Simulation summary

An N atom (bonded to 2 C and Zr; one of 3 alike) of intact adsorbed Zr(NEtMe)4 on dried amorphous SiO2 substrate with exposed, strained silicon sites and 1.4 × 10¹⁴ free OH groups per cm² (surface coverage 0.69 nm⁻²) was studied in HSE06 ΔSCF on r2SCAN+rVV10 geometries (remark: not checked against measurements; one small patch, and a learned potential made the glass; the surface is metastable, as it has a lower form; at best metastable, as a reacted form is lower), where its core-level N 1s binding-energy shift (relative to N bonded to 2 C and Zr in gaseous Zr(NEtMe)4) equals 0.60 eV.
Within HSE06 ΔSCF on r2SCAN+rVV10 geometries, an N atom (bonded to 2 C and Si, and to Si of the surface) of intact adsorbed SiMe3(NMe2) on bare Si(111), with adatoms and rest atoms (2×2) (coverage 0.65 per nm²) (remark: not checked against measurements; the real surface's full reconstruction is left out) is found to have a core-level N 1s binding-energy shift (relative to N bonded to 2 C and Si in gaseous SiMe3(NMe2)) of 1.73 eV.
Within r2SCAN ΔSCF on HSE06 geometries, an N atom (bonded to 3 Si at 1.70 to 1.74 Å; 2.4 Å from the defect's centre; 2.1 Å into the amorphous Si4O5N2 from the interface) at a Si dangling bond (backed by two N and one O) with added Cl (charge 0; 2.3 Å into the amorphous Si4O5N2 from the interface) in a stack of Si4O5N2/Si(001) stack (remark: atoms' shifts narrowly missed their lab check; one small model of the interface) is found to have a core-level N 1s binding-energy shift (relative to the same atom without the defect) of 0.16 eV.
An N atom (in C12H33HfN4; bonded to H, 2 C and Hf) of reacted Hf(NEtMe)4 (turned into C12H33HfN4 (with H from the slab, on O)) on β-Si3N4(0001) surface with 6.0 OH and 6.0 NH groups per nm² (surface coverage 0.67 nm⁻²) was studied in PBEsol ΔSCF on r2SCAN+rVV10 geometries (remark: not checked against measurements; the surface is metastable, as it has a lower form; other products may be lower), where its core-level N 1s binding-energy shift (relative to N bonded to 2 C and Hf in gaseous Hf(NEtMe)4) equals 2.60 eV.
Within r2SCAN ΔSCF on HSE06 geometries, an N atom (bonded to 2 Al at 1.83 to 2.02 Å and 2 Ga at 1.90 Å; 4.6 Å from the defect's centre; 1.3 Å into the Al0.25Ga0.75N from the interface at the N face (000-1) of Al0.25Ga0.75N) at an N vacancy (charge 0; spin moment 1 μB; 5.8 Å into the Al0.25Ga0.75N from the interface at the N face (000-1) of Al0.25Ga0.75N) in a stack of Si3N4 on the polar faces of Al0.25Ga0.75N (remark: atoms' shifts narrowly missed their lab check; one small model of the interface; the mean of any spin-split line) is found to have a core-level N 1s binding-energy shift (relative to the same atom without the defect) of 0.86 eV.
The C–C complex (C_B–C_B) in c-boron nitride (charge 0, atom: N with 2 C at 1.47 Å and 2 B at 1.59 Å, 1.5 Å from the defect) was studied in HSE06 ΔSCF on r2SCAN geometries (remark: such values missed their lab check), where its core-level N 1s binding-energy shift (relative to the perfect crystal) equals 1.81 eV.
An N atom (in C8H24N4Ta; bonded to 2 C and Ta, and to Ge of the surface) of the adsorbed product of the step Ta(NMe2)5 → Ta(NMe2)4* + NMe2* on clean (100) surface of germanium with p(2×2) ordering of buckled dimers (surface coverage 0.78 nm⁻²) was studied in r2SCAN ΔSCF on r2SCAN+rVV10 geometries (remark: not checked against measurements; the product may have lower forms), where its core-level N 1s binding-energy shift (relative to N bonded to 2 C and Ta in gaseous Ta(NMe2)5, a mean over 5 such atoms) equals 1.44 eV, its initial-state part of the N 1s shift (relative to N bonded to 2 C and Ta in gaseous Ta(NMe2)5, a mean over 5 such atoms) equals 3.36 eV and its final-state (screening) part of the N 1s shift (relative to N bonded to 2 C and Ta in gaseous Ta(NMe2)5, a mean over 5 such atoms) equals -1.92 eV.
An N atom (bonded to 2 C and Hf, and to Pd of the surface; one of 3 alike) of intact adsorbed HfCp(NMe2)3 on clean Pd(111) surface (surface coverage 0.95 nm⁻²) was studied in r2SCAN ΔSCF on r2SCAN+rVV10 geometries (remark: not checked against measurements), where its core-level N 1s binding-energy shift (relative to N bonded to 2 C and Hf in gaseous HfCp(NMe2)3, a mean over 3 such atoms, after adding the adsorbate-free surface's work function) equals 0.89 eV, its initial-state part of the N 1s shift (relative to N bonded to 2 C and Hf in gaseous HfCp(NMe2)3, a mean over 3 such atoms, after adding the adsorbate-free surface's work function) equals 3.39 eV and its final-state (screening) part of the N 1s shift (relative to N bonded to 2 C and Hf in gaseous HfCp(NMe2)3, a mean over 3 such atoms, after adding the adsorbate-free surface's work function) equals -2.50 eV.
An N atom (in C4H12N2Zr; bonded to 2 C and Zr, and to Ga of the surface) of the adsorbed product of the step O-H* + O-Zr(NMe2)3* → (O)2Zr(NMe2)2* + HNMe2 (earlier: Zr(NMe2)4 binds at O-H and loses NMe2 as HNMe2) on a-InGaZnO4 (6.9 OH/nm²) (surface coverage 0.86 nm⁻²) was studied in r2SCAN ΔSCF on r2SCAN+rVV10 geometries (remark: not checked against measurements; one small patch, and a learned potential made the glass; the surface is metastable, as it has a lower form; the product may have lower forms), where its core-level N 1s binding-energy shift (relative to N bonded to 2 C and Zr in gaseous Zr(NMe2)4) equals 0.31 eV, its initial-state part of the N 1s shift (relative to N bonded to 2 C and Zr in gaseous Zr(NMe2)4) equals 1.19 eV and its final-state (screening) part of the N 1s shift (relative to N bonded to 2 C and Zr in gaseous Zr(NMe2)4) equals -0.88 eV.
Within r2SCAN ΔSCF on r2SCAN+rVV10 geometries, an N atom (in C12H33HfN4, which has no bond to the surface; bonded to H, 2 C and Hf) of reacted Hf(NEtMe)4 (turned into C12H33HfN4 (with H from the slab, with no bond to the surface)) on Ru(0001) with one fcc-bound H atom per top-layer Ru atom (surface coverage 0.63 nm⁻²) (remark: not checked against measurements; other products may be lower; the hole is probably overscreened in this small cell) is found to have a core-level N 1s binding-energy shift (relative to N bonded to 2 C and Hf in gaseous Hf(NEtMe)4, after adding the adsorbate-free surface's work function) of 2.78 eV and a final-state (screening) part of the N 1s shift (relative to N bonded to 2 C and Hf in gaseous Hf(NEtMe)4, after adding the adsorbate-free surface's work function) of -1.23 eV.
Within PBEsol ΔSCF on r2SCAN geometries, an N atom (bonded to 3 Ti at 2.07 to 2.24 Å and 2 Hf at 2.09 to 2.23 Å; 0.0 Å from the defect's centre; 1.5 Å outside the electrode's outer plane that the polarization points towards) at an O vacancy (1.5 Å outside the electrode's outer plane that the polarization points towards) in a stack of o-phase Hf0.5Zr0.5O2 MIM stack (TiN(111) electrodes, O excess of 5.6 atoms nm⁻²) (remark: atoms' shifts narrowly missed their lab check; one small model of the interface; the oxide has a head-to-head domain wall; includes a wider rearrangement of the stack; atoms move off their sites) is found to have a core-level N 1s binding-energy shift (relative to the same atom without the defect) of -0.40 eV, an initial-state part of the N 1s shift (relative to the same atom without the defect) of -0.50 eV and a final-state (screening) part of the N 1s shift (relative to the same atom without the defect) of 0.10 eV.
An N atom (bonded to 3 H, and to Al of the surface; donating 3 H bonds to F) of intact adsorbed NH3 on AlN(0001), with three F for every four top Al atoms (coverage 1.00 per nm²) was studied in HSE06 ΔSCF on r2SCAN+rVV10 geometries (remark: not checked against measurements; the slab has an unscreened polarization field; a bond of the surface opens), where its core-level N 1s binding-energy shift (relative to N bonded to 3 H in gaseous NH3) equals 1.01 eV.
Within RPBE ΔSCF on r2SCAN+rVV10 geometries, an N atom (bonded to 2 C and Si, and to Al of the surface) of intact adsorbed SiMe2(NMe2)2 on clean Al(111) surface (surface coverage 0.91 nm⁻²) (remark: not checked against measurements; the hole is probably overscreened in this small cell) is found to have a core-level N 1s binding-energy shift (relative to N bonded to 2 C and Si in gaseous SiMe2(NMe2)2, after adding the adsorbate-free surface's work function) of 0.39 eV.
Within PBEsol ΔSCF on r2SCAN+rVV10 geometries, an N atom (in C6H16HfN2; bonded to 2 C and Hf, and to Zr of the surface) of the adsorbed product of the step O-H* + O-Hf(NEtMe)3* → (O)2Hf(NEtMe)2* + HNEtMe (earlier: Hf(NEtMe)4 binds at O-H and loses NEtMe as HNEtMe) on hydroxylated monoclinic ZrO2(-111) surface (4.5 bridging OH/nm²) (surface coverage 0.75 nm⁻²) (remark: not checked against measurements; the product may have lower forms) is found to have a core-level N 1s binding-energy shift (relative to N bonded to 2 C and Hf in gaseous Hf(NEtMe)4) of -0.29 eV.
An N atom (in C8H25N4Ti; bonded to H, 2 C and Ti; donating an H bond to O) of reacted Ti(NMe2)4 (turned into C8H25N4Ti (with H from the slab, on O)) on (001)-oriented anatase TiO2 after surface hydroxylation (4.7 × 10¹⁴ terminal OH groups/cm²) (surface coverage 0.78 nm⁻²) was studied in PBEsol ΔSCF on r2SCAN+rVV10 geometries (remark: not checked against measurements; the real surface's full reconstruction is left out; other products may be lower), where its core-level N 1s binding-energy shift (relative to N bonded to 2 C and Ti in gaseous Ti(NMe2)4) equals 2.63 eV.
Within PBEsol ΔSCF on r2SCAN+rVV10 geometries, an N atom (bonded to 2 C and Hf, and to Hf of the surface; one of 2 alike) of intact adsorbed Hf(NMe2)4 on HfO2 (amorphous, 6.7 surface F per nm²) (surface coverage 0.84 nm⁻²) (remark: not checked against measurements; one small patch, and a learned potential made the glass; the surface is metastable, as it has a lower form) is found to have a core-level N 1s binding-energy shift (relative to N bonded to 2 C and Hf in gaseous Hf(NMe2)4) of 1.10 eV.